{"formula": "Y4Ag", "sg": "I4/m", "case": "Au at the Ag position, 1/5 substitution", "xc": "HSE06", "substitution energy [eV]": -1.15}